Calculated properties

hexagonal CrMoC₂ [#187] was studied in HSEsol, where its calculated electronic band gap equals 0.00 eV.
Within vdW-DF2, CaZn7O12 [Im-3] (+3% biaxial strain in the (001) plane, other dimensions held) is found to have an electronic DOS in a window of about ±0.4 eV centered on the Fermi energy of 0.963 states/eV per atom.
Within r²SCAN, rhombohedral CaYB₂O₆ [#148] is found to have a cell parameter a of 5.018 Å, a c of 16.95 Å, a ρ of 3.323 g/cc and a nearest-neighbor distance averaged over all atoms of 1.561 Å.
monoclinic C₁₂Br₈N₄S₂ [#12] was studied in SevenNet-l3i5 (machine-learned potential) (remark: doubtful: it includes the strain energy of another functional's geometry), where its formation energy per atom equals 0.33 eV per atom.